Calculated properties

[revPBE+D3] YAG (YAG) (Ia-3d): electronic dielectric constant = 3.61; vs experiment: electronic permittivity 3.5 (garnet)